Calculated properties

| Crystal | Space group | Case | Theory | Remark | Result |
|---|---|---|---|---|---|
| (Li, B)-codoped ZnO in the rocksalt structure (8.33% and 8.33% of cation sites, respectively) | - | zero pressure, one Zn40Li4B4O48 SQS | LDA | not checked against measurements | cell parameter a 4.209 Å |
| inward migration of H at the NiAl(100) surface with Al termination | - | H coverage 10.6 nm⁻² (7 per cell), least strongly bound atom, lowest-energy subsurface site at depth ≤ 2.15 Å → lowest-energy site at depth 2.15–4.3 Å, others stay on the surface | RPBE on rescaled rev-vdW-DF2 geometries | not checked against measurements | overall activation energy (no ZPE) 0.80 eV |
| NH2- and H-covered (10-10) face of GaN (one NH2 on each topmost gallium, one H on each topmost nitrogen) | - | etch step *NH + HF(g) → F (held as an anion, near the surface but with no covalent bond to it) + *NH-H (HF splitting its H-F bond), 0.99 nm² surface cell | RPBE//r²SCAN+rVV10 | not checked against measurements; other bonds change too | energy change on forming the product from the separated reactants -0.73 eV |
| cubic diamond (carbon) | - | B–vacancy pair (V_C–B_C), spin magnetic moments of 1 and 2 μB in charge states 0 and -1, respectively | HSE06 | such values missed their lab check | photoluminescence linewidth at 0 K for recombination of a conduction-band electron with the defect in charge state 0 0.23 eV; spectral width of the emission at T = 0 K (h⁺ capture, initial q = -1) 0.24 eV |
| thermal ALD of Ir on Ir(111) using Ir(hfac)(CO)2 followed by N2O | - | doses: 10 Pa for 2 s then 100 Pa for 10 s, with 5 s purges, hfac: hexafluoroacetylacetonate | a mean-field microkinetic model on optB88-vdW//rev-vdW-DF2 (worse than guessing on published processes) | this model missed its lab check; the model has no sink for the precursor's carbon, so any that stays limits growth; no growth of Ir, with solid C favoured; that may be false, as this functional puts deposition too far uphill | net Ir gain per ALD cycle at a substrate temperature of 100 °C 0.00 atoms/nm² |
| rocksalt MgO with 4 B_Mg and 2 V_Mg per 16 f.u. | - | most stable of the configurations tested, unstressed, monoclinic Cm | DD-PBE0 on r²SCAN+rVV10 geometries | not checked against measurements; the rock-salt cell is partly reconstructed | calculated bandgap energy 8.00 eV |
| an As vacancy near the interface of pseudomorphic In0.5Al0.5As on In0.5Ga0.5As(001) | - | 2.2 Å into the In0.5Al0.5As from interface 1, at a site bonded to 2 Al + 2 In | HSE06 | one site in one model; the defect moves or rebonds away from this site | total spin magnetization in charge state -3 0.00 μ_B; d_min(Al-In) across the vacancy, q = -3 2.67 Å |
| indium gallium zinc oxide (InGaZnO4) | P2/m, No. 10 | O-Ga pair (O_i–Ga_Zn), cation-ordered structure, total magnetic moment 1 μB for q = 0 and 0 μB for q = -1 | DD-r²SCAN | one charge is never the lowest (negative U) | generalized coordinate change ΔQ, charge states 0/-1 4.14 amu^½ Å; peak atomic displacement for the 0/-1 charge-state pair 0.28 Å |
| o-ZrO2 (Pca2₁, polar) | - | in-plane lattice fixed to the polar phase's (101) plane at +1% biaxial strain, most stable orientation of this phase | r2SCAN | not checked against measurements | shortest cell edge in the pseudocubic setting 5.084 Å; median of the three pseudocubic lattice parameters 5.123 Å; maximum pseudocubic lattice parameter 5.310 Å |
| In-Ga-Zn oxide (amorphous, 1:3:6 metal atomic ratio) | - | O atom (bonded to 2 Ga and 1 Zn; 3.86 Å from the defect) at interstitial H (charge -1; as a hydroxyl; nearest metals Zn at 2.4 Å, In at 2.6 Å, Ga at 2.6 Å, Ga at 2.6 Å and Zn at 2.7 Å) | r2SCAN | not checked against measurements; a learned potential made the glass; metals trap two of the electrons, and in HSE06 such forms are almost never as stable as charge +1; without the cell's charged background, about 0.2 eV higher per unit of positive charge; with the core hole its sign may differ | initial-state O 1s core-level binding energy shift relative to the O average in the defect-free film 0.30 eV; defect-induced initial-state shift in the O 1s binding energy of the same atom -0.10 eV |
| hydrogen-passivated Si0.5Ge0.5(100)-2×1 surface with a single H bonded to every dimer atom | - | etch step (*Ge)(*Si)(*SiH)Ge(OH) + H2O(g) → (*Ge)(*SiH)Ge(OH)2 + *SiH (H2O breaking the Ge-Si back bond), reacting Ge with initial Ge–O 1.81 Å, Ge–Si 2.40 and 2.48 Å and Ge–Ge 2.45 Å, 2.40 Å bond cleaved, 1.22 nm² supercell | HSE06-D3(BJ)//r²SCAN+rVV10 | r2SCAN+rVV10 missed its lab check on barriers; one random arrangement of the alloy | activation energy from the adsorbed state 1.89 eV; transition state energy ETS referenced to the free reactants 1.43 eV; energy barrier for the reverse reaction 1.01 eV |
| low-cristobalite SiO2(101) (single-silanol coverage: 4.9 nm⁻²) | - | gain peak (mostly the O-C stretch of CH2 bonded to C and O) in the infrared difference spectrum (after less before, reacting groups only, field normal to the surface, 20 cm-1 line width) of the step O-H* + SiMe3(OEt) → O-SiMe2(OEt)* + CH4, cell area 1.6 nm² | r²SCAN+rVV10 | not checked against measurements; the product may have lower forms | IR intensity increase ΔI per cell, as one line of the same peak height 59 km/mol |
| o-hafnium(IV) oxide | Pca21, No. 29 | N-N pair (N_O–N_O), ground-state structure at each charge state q | DD-r²SCAN | the supercell may bias an open shell's anisotropy; not checked against measurements | lowest eigenvalue of the elastic dipole tensor in charge state +1, with the Fermi level at the VBM (positive for lattice expansion) 1.5 eV; intermediate principal value of the elastic dipole tensor (positive = expansive) for charge state +1, Fermi level at the VBM 8.0 eV; maximum principal elastic dipole, charge +1, EF − E_VBM = 0 (positive for expansion) 15.0 eV |
| ordered Hf0.5Zr0.5O2 | Cmmm, No. 65 | Rh-for-Hf substitution | DD-RSH-CAM | less sure for a partly filled d or f shell | transition level ε(0/−) measured from the VBM 2.19 eV; transition level ε(0/−) measured down from the CBM 4.33 eV; transition level ε(−/2−) measured from the VBM 4.36 eV; transition level ε(−/2−) measured down from the CBM 2.16 eV; transition level ε(2−/3−) measured from the VBM 4.95 eV; transition level ε(2−/3−) measured down from the CBM 1.57 eV |
| c-boron nitride | - | Mg-Mg pair (Mg_B–Mg_B), charge 0, spin 1, about C2v symmetry, nucleus: Mg with 4 N at 1.81 to 1.86 Å, part of the defect, 1.86 Å from the atom with the most spin, mean of 2 alike | HSE06 | probably depends on the cell's size | CQ(²⁵Mg) 13.6 MHz; asymmetry of the EFG tensor 0.20; Voronoi spin population of the atom 0.025 electrons; atomic s spin population ρs (PAW sphere) -0.004 electrons; p contribution to the site's PAW-sphere spin magnetisation 0.014 electrons; d-projected spin magnetization within the atom's PAW sphere 0.013 electrons |
| rutile tin(IV) oxide | - | Rh-for-Sn substitution, charge +1, spin 1, about D2h symmetry, nucleus: O with 1 Rh at 1.96 Å and 2 Sn at 2.10 to 2.13 Å, 1.96 Å from the atom with the most spin, mean of 4 alike | PBEsol on HSE06 geometries | the sign means little, as η is near 1 | CQ(¹⁷O) 5.12 MHz |
| B3 aluminum monophosphide | - | Pd-for-Al substitution, Δμi = 0 for all elements, relative to the elemental phases | HSE06 | a hybrid suits this metal reservoir poorly; not checked against measurements | formation energy for EF in the middle of the band gap 2.80 eV; preferred defect charge q with the electron chemical potential at mid-gap -1 e; defect formation energy of the +1 charge state for EF at the valence band edge 2.33 eV; defect formation energy of the 0 charge state for EF at the valence band edge 2.87 eV; defect formation energy of the -1 charge state for EF at the valence band edge 3.95 eV; defect formation energy of the -2 charge state for EF at the valence band edge 5.93 eV |
| wet-etch step in which aqueous H2PO4⁻ breaks the Si-O bond of the SiO2 cluster model Si(OSiH3)3-OSiH3 | - | associative attack at 1 molar etchant, with 3 more water molecules included explicitly | PBE0-D3(BJ)/SMD//B3LYP-D4 | this method missed its lab check | free energy of the pre-reaction complex with respect to the isolated reactants at 25 °C 26.0 kJ mol⁻¹; ΔG‡(TS1) vs. separated reactants (Si–O formation, 25 °C) 61.1 kJ mol⁻¹; ΔG(separated reactants → intermediate adduct) at 25 °C 38.3 kJ mol⁻¹; ΔG(TS2, Si–O cleavage + H transfer) vs. separated reactants at 25 °C 57.5 kJ mol⁻¹; free energy of the product complex with respect to the isolated reactants at 25 °C 17.2 kJ mol⁻¹ |
| wurtzite AlN | P63mc | Ge on Al's site next to Mg on Al's site, charge 0, atom: Mg with 4 N at 2.01 to 2.05 Å, part of the defect | HSE06 ΔSCF on r²SCAN geometries | such values missed their lab check, which had only other elements; the frozen core may make Mg's shifts 10 to 20% too large | ΔEB(Mg 2p) relative to Mg_Al (q = -1) 0.57 eV |
| Rh(111) (clean surface) | - | Ga atom (in a molecule with no bond to the surface; bonded to 3 C) of intact adsorbed GaEt3, at a coverage of 1.01/nm² | r²SCAN ΔSCF on r²SCAN+rVV10 geometries | not checked against measurements; at best metastable, as a reacted form is lower; a charge-transfer final state, so the main line may lie higher | ΔBE Ga 2p3/2 + φ (ref. Ga bonded to 3 C in gaseous GaEt3, φ of the adsorbate-free surface) -0.51 eV; final-state (screening) part of the Ga 2p3/2 shift (relative to Ga bonded to 3 C in gaseous GaEt3, after adding the adsorbate-free surface's work function) -2.17 eV |
| sublimation 1/2 Al2(C6H14NO)2(Me)4(s) → AlC8H20NO(g) (C6H14NO has SMILES CC(C)N([O-])C(C)C) | - | crystal of discrete molecules packed in P-1, 1 f.u. in the primitive cell | rev-vdW-DF2 | this method missed its lab check on differences between like compounds | ΔZPE of sublimation -4.7 kJ mol⁻¹ |
| monoclinic gallium sesquioxide | - | N-Li pair (N_O–Li_Ga), charge +3, at a 4-fold site of Ga and a 3-fold site of O, C1 symmetry, local vibrational mode: the 2nd highest of 3, mainly a stretch of O-N | r2SCAN | - | fraction of the mode's kinetic energy localized on the defect's N atom 0.62; mode kinetic energy fraction on O at 1.26 Å from the defect's N 0.37 |
| bare anatase TiO2(001) | - | etch step *TiCl + HCl(g) → *TiCl-Cl + H (on 1 O) (HCl splitting its H-Cl bond; once the site has reacted with 1 HCl), 1.28 nm² cell | HSE06-D3(BJ)//r²SCAN+rVV10 | not checked against measurements; a barrierless path may exist; a higher saddle may lie on the way; the saddle covers only a later part of the step; the surface is metastable, as it has a lower form | activation energy from the adsorbed state 0.43 eV; apparent activation barrier relative to the separated reactants 0.01 eV; effective activation energy Ea,eff (largest uphill climb from any state to a later one) 0.43 eV |
| polar orthorhombic (Pca21) HfO2 with C on 3.12% of the anion sites and compensating vacancies on 3.12% of the O sites | - | Hf32C2O60 supercell, cell shape and volume relaxed to zero stress | HSE06 on r²SCAN+rVV10 geometries | not checked against measurements | calculated bandgap energy (counting any defect levels) 1.72 eV |
| a-GaZnO (Ga:Zn = 1:2) | - | Zn atom (bonded to 3 O; to 4 O without the defect; 1.96 Å from the defect) at an O vacancy with one H 2.4 Å away (charge -1; as H on metal; the missing O was bonded to 1 Ga and 3 Zn; the metals nearest to the vacant site are Zn at 1.6 Å, Ga at 1.8 Å, Zn at 2.0 Å, Zn at 2.5 Å and Zn at 3.5 Å) | r2SCAN | such values missed their lab check; a learned potential made the glass; metals trap two of the electrons, and in HSE06 such forms are almost never as stable as charge +1 | nuclear quadrupole coupling constant C_Q of ⁶⁷Zn 17.7 MHz; asymmetry ηQ of the quadrupole coupling tensor 0.54 |
| an O vacancy holding one H in amorphous Al-Sn-Zn oxide (Al:Sn:Zn = 1:2:4) | - | - | HISS | a learned potential made the glass; not checked against measurements; some of its traps are shallow in r2SCAN, and may ionise in a larger cell; at some sites another trap is over 1 eV lower | transition energy E(+1/-1), standard deviation over sites 0.36 eV; standard deviation of the (+1/-1) charge transition level over sites, after any downhill hop in each charge state 0.37 eV |
| 4H-carborundum | - | Mg-C pair (Mg_Si–C_Si), 4H polytype, charge 0, spin 1, on the hexagonal site of Si and the quasi-cubic site of Si, about C1 symmetry, nucleus: Si with 4 C at 1.85 to 1.88 Å, 1.85 Å from the atom with the most spin | HSE06 | the ground state is unsure; the isotropic part lacks core polarization | Fermi-contact hyperfine coupling a for silicon-29 28.6 MHz; A_dip(²⁹Si) (A∥ = A_iso + 2A_dip) 0.53 MHz |
| HF-mediated Si–O bond scission in the SiO2 model cluster Si(OH)F2-OSiH3 in water | - | associative attack at 1 molar etchant, with 6 more water molecules included explicitly | ωB97M-V/C-PCM//B3LYP-D4 | this method missed its lab check | Gibbs free energy barrier at 25 °C (largest rise from the reactants or any preceding minimum) 41.9 kJ mol⁻¹; common logarithm of the transition-state theory (TST) rate per bond per second in 1 molar etchant at 25 °C 5.5 |
| corundum (aluminum(III) oxide) | - | La-Hf pair (La_Al–Hf_Al), charge +2, spin 1/2, about C1 symmetry, nucleus: O with 4 Al at 1.83 to 1.97 Å, 2.73 Å from the atom with the most spin | r²SCAN on HSE06 geometries | - | CQ(¹⁷O) 1.97 MHz; Voronoi spin population of the atom 0.032 electrons |
| N dangling bond (backed by two Si) with added H near the interface of SiO2 on Si3N4 (model 2) | - | 1.6 Å into the a-Si3N4 from interface 2 | HSE06 | one site in one model; shallow levels aren't counted; a lower structure may be missing | equilibrium charge state over the entire bandgap of amorphous Si3N4 0.00 e |
| heterobilayer with PtS2 on top of polar CuBiP2S6 | - | √3×√3 supercell stacked on 1×1 with a 30° rotation, lattice mismatch taken up by the polar layer, whose dipole points towards the PtS2 on its side with Cu | optB86b-vdW | not checked against measurements | interlayer separation measured between the facing planes of atoms 2.960 Å; electrostatic potential step ΔV (upper minus lower vacuum) 0.109 V |
| tetragonal SrTiO3 | I4/mcm | Mo on Ti's site, charge +1, spin 1/2, about C1 symmetry, nucleus: Mo with 6 O at 1.86 to 2.02 Å, part of the defect and with the most spin | r²SCAN on HSE06 geometries | transition-metal guests' couplings missed their lab check; some of the distortion may be the host's own; the orbital term is left out, and may be large | isotropic hyperfine coupling constant a_iso of ⁹⁵Mo 72.6 MHz; molybdenum-95 axial hyperfine coupling b (A∥ = a + 2b) 25.5 MHz |